DFT results

AgTiZr in P4/nmm, tetragonal | DFT-PBEsol (remark: without LO-TO splitting) | ω_max(Γ) 294 1/cm
Cd3SnS3Te in R3m, on the lattice of Cd3ZnS3Te | DFT-r2SCAN | minimum optical phonon frequency ω_min at the Γ point (imaginary modes negative) 40.43 1/cm
CaCdGa3 in I-4m2, tetragonal | DFT-PBEsol | heat of formation -0.36 eV per atom
Al2AuCaGa in I4mm, tetragonal | vdW-DF | DOS within ~0.2 eV of EF 0.343 states/eV per atom
TlInCl4Br2 in P1 | rVV10 | bulk elastic modulus 15 GPa
CaTaIr in P4/nmm, on the lattice of CaHfIr | rev-vdW-DF2 | DOS within ~0.2 eV of EF 0.642 states/eV per atom
ZnGa4P4S in R3m, on the lattice of CdGa4P4S | DD-PBE0 | calculated band gap Eg 1.99 eV
K2TeBr4I2 in I4/m, +3% biaxial strain in the (001) plane, other dimensions held | DFT-PBEsol | minimum optical phonon frequency ω_min at the Γ point (imaginary modes negative) 13.73 1/cm | average high-frequency dielectric constant 4.308 | direction-averaged n(0) 2.076 | ne − no 0.184